Calculated properties

A C atom (bonded to 3 H and Si; one of 2 alike) of intact adsorbed SiMe2(NMe2)2 on F-terminated α-cristobalite SiO2(101) (4.9 F/nm²) (adsorbed at a surface density of 0.61 × 10¹⁴ per cm²) was studied in r2SCAN+rVV10, where its C-H bond distance equals 1.09 Å, its C-Si bond distance equals 1.86 Å and its z coordinate relative to the highest non-hydrogen atom of the slab without adsorbate equals 2.7 Å.
Within r2SCAN on HSE06 geometries, the Mg_Al–Ga_Al pair in α-aluminum(III) oxide (charge +1, spin 1, about C1 symmetry, nucleus: Al with 6 O at 1.82 to 1.99 Å, 6.59 Å from the atom with the most spin) (remark: the isotropic part lacks core polarization) is found to have an isotropic component of the aluminum-27 hyperfine interaction of -9.74 MHz and a b(²⁷Al) = (A∥ − A_iso)/2 of 0.27 MHz.
the reaction TiCpCl3* → TiCpCl2* + Cl* on Al-terminated Al3Ti(110) precovered with 7.1 CH3 per nm² (1.4 nm² cell) was studied in r2SCAN+rVV10//rev-vdW-DF2 (remark: the same calculation in rev-vdW-DF2 missed its lab check on clean surfaces' barriers; the layer has a lower arrangement that the search missed; the saddle has no imaginary mode on a rigid slab; the program warned about an electronic state; the search may have missed a lower arrangement of the layer; the layer is metastable; it binds differently on the clean surface), where its transition-state energy relative to that on the clean surface, both referenced to the gas phase equals 0.98 eV.
An O atom (bonded to 4 Zn; 3.74 Å from the defect) at an O vacancy (charge +2; the missing O was bonded to 4 Zn; nearest metals Zn at 1.6 Å, Zn at 1.9 Å, Zn at 2.2 Å, Zn at 2.5 Å and Zn at 3.1 Å) in amorphous GaZnO_x (Ga/Zn = 1/5) was studied in r²SCAN (remark: such values missed their lab check; a learned potential made the glass; includes a lasting rearrangement of the glass; the sign means little, as η is near 1), where its ¹⁷O QCC (C_Q) equals -1.42 MHz and its quadrupolar asymmetry parameter ηQ equals 0.98.
Within PBEsol on r2SCAN+rVV10 geometries, the short-circuited W(110)/Pca2_1-Hf0.5Zr0.5O2(001)/W(110) heterostructure (8 cation planes thick, ordered alloy, bcc W strained to fit the film, abrupt single-domain model, polarization counted from cubic fluorite, with 1/2 O removed for each outermost cation at its top interface, at the bottom electrode) (remark: the same calculation in r2SCAN+rVV10 missed its lab check; includes any change in the interface's bonding) is found to have a change in electron Schottky barrier height on polarization reversal (P away from minus toward the electrode) of -0.52 eV.
A surface Cu atom (bonded to 11 Cu, and to Co of the adsorbate; 1.2 Å below the adsorbate-free surface's top heavy atom) beside the adsorbed product of the step CoCp(CO)2 → Co(C5H5)(CO)* + CO* on bare Cu(110) surface (adsorbed at a surface density of 0.93 × 10¹⁴ per cm²) was studied in r2SCAN+rVV10 (remark: the product may have lower forms), where its lower end of the Cu–Cu bond-length range equals 2.45 Å, its maximum Cu–Cu bond length equals 2.54 Å and its copper–cobalt bond distance to the adsorbate equals 2.70 Å.
The Va_Hf–Si_Hf pair in hafnium(IV) silicate in I41/amd, no. 141 (charge 0, spin 1, about C1 symmetry, nucleus: Hf with 8 O at 1.99 to 2.37 Å, 2.37 Å from the atom with the most spin) was studied in PBEsol on HSE06 geometries (remark: the isotropic part lacks core polarization), where its ¹⁷⁷Hf isotropic hyperfine parameter a_iso equals -5.90 MHz and its axial part (A∥ − A_iso)/2 of the ¹⁷⁷Hf hyperfine tensor equals -0.26 MHz.
Mg on Si's site next to Si on N's site in beta-Si3N4 in P63/m (charge -1, on the N site with 3 Si at 1.73 Å, atom: N with 2 Si at 1.63 to 1.64 Å and 1 Mg at 1.94 Å, 1.9 Å from the defect) was studied in r²SCAN, where its ground-state partial charge on nitrogen from Bader analysis equals -2.28 e and its change in N Bader charge relative to the perfect crystal equals 0.03 e.
Within ωB97X-D3(BJ), the reactant complex of the gas-phase abstraction Nb(CH3)3Cl2 + H → Nb(CH2)(CH3)2Cl2 + H2 (doublet) is found to have a C–H distance (bond broken in the reaction) of 1.10 Å, a Mayer bond order (MBO) of the C–H bond cleaved during the reaction of 0.92, a H–H distance (bond formed in the reaction) of 3.22 Å and a bond order (Mayer) of the H-H bond created by the reaction of 0.00.
Within r2SCAN+rVV10//rev-vdW-DF2, the reaction Ir(cod)(Cp)* → Ir(Cp)* + cod* on Ir(211) precovered with 7.7 CO per nm² (1.82 nm² cell, cod: 1,5-cyclooctadiene) (remark: the same calculation in rev-vdW-DF2 missed its lab check on clean surfaces' barriers; the barrier may be too high, as the path starts above the reactants' lowest state; the clean surface was searched harder than the layer; no saddle was found on the path; it binds differently on the clean surface; the clean surface's value is doubtful) is found to have an E_max(covered) − E_max(clean) along the proposed path, each referenced to the gas of 3.48 eV.
Within r²SCAN, the Mg_i defect in tantalum(III) nitride in P-6m2, no. 187 is found to have a local magnetic moment on Mg of 0 Bohr magnetons, a relaxation volume of 14.7 Å³, a nearest Mg–N separation of 1.84 Å and a nearest Mg–Ta separation of 2.37 Å.
Within B3LYP-D4/C-PCM, the second transition state in the aqueous oxidation of the Si-Si bond of SiH(SiH3)2-SiH3 (a cluster model of silicon) by H2O2 (1 further explicit water, etchant at 1 mol/L, multistep oxidation; at this point: Si-O forms, Si-Si breaks and O-O breaks) is found to have a Si(central)–Si(leaving) bond length of 2.392 Å, an imaginary frequency magnitude of 165 cm-1, a d(Si–O) of the forming bond of 2.718 Å and an angle of the bond being formed to the leaving-group bond of 44 deg.